Simulation summary

Within r2SCAN, t-ZrO2:Eu (P42/nmc) with 12.5% Eu on the cation sublattice and 3.12% charge-compensating V_O on the O sublattice (zero pressure, one Zr28Eu4O62 SQS) (remark: the same calculation in r2SCAN+rVV10 missed its lab check; a more distorted form of the stress-free polar phase is lower) is found to have an energy relative to the polar Pca21 phase of -45.8 meV per formula unit.

the tetragonal polymorph of HfO2 (P42/nmc) with 6.25% of its cation sites taken by La and 6.25% by P (zero pressure, one Hf28La2P2O64 SQS) was studied in HSE06 on r2SCAN+rVV10 geometries (remark: the same calculation in r2SCAN+rVV10 missed its lab check; the polar phase is strongly distorted; the tetragonal cell is distorted, and is tetragonal only on average), where its energy relative to the polar Pca21 phase equals -80.4 meV per formula unit.